crystal & symmetry & functional & remark & DOS near E$_F$ (about ±0.4 eV) [states/eV per atom] \\
\hline
MgSnAs$_2$ & R3m, no. 160 & PW91 & doubtful & 0.112 \\